Calculated properties

We ran DFT-LDA on the (010) face of orthorhombic AlNbO4 (Cmmm, orthorhombic) (6.5 Å film) and found that its electron affinity χ is 4.47 eV.
We ran r2SCAN meta-GGA on the (11-20) face of trigonal CaGaGeH (P3m1, trigonal) (10.4 Å film) and found that its electron affinity χ is 3.60 eV.
We ran DFT (PBEsol) on the (110) face of tetragonal BiGa2Sb (I-42d, tetragonal) (8.9 Å film) and found that its electron affinity χ is 4.06 eV.
When a sheet of SmSI-type ClHfN (2 layers) is calculated with vdW-DF-C09, the electron affinity χ is 4.52 eV.
When the (11-20) face of rhombohedral InO4ScZn (R3m, rhombohedral) (8.5 Å film) is calculated with PW91, the electron affinity χ is 3.30 eV.
When the (001) face of pseudobrookite-type O5Ti3 (5.0 Å film) is calculated with r2SCAN meta-GGA, the electron affinity χ is 3.67 eV.
When the (10-10) face of rhombohedral ordered Mg0.5Zn0.5O (R-3m, rhombohedral) (5.3 Å film) is calculated with DFT (PBE), the electron affinity χ is 3.81 eV.
We ran PBE+D3(BJ) on a sheet of rhombohedral ordered GaSe0.5S0.5 (R3m, rhombohedral) (1 layer) (remark: doubtful) and found that its electron affinity χ is 3.70 eV.